Simulation summary

With r2SCAN+rVV10, we obtain for monoclinic Pb2GeS4 (space group P21/c) (remark: without LO-TO splitting) an ω_max(Γ) of 413 cm⁻¹.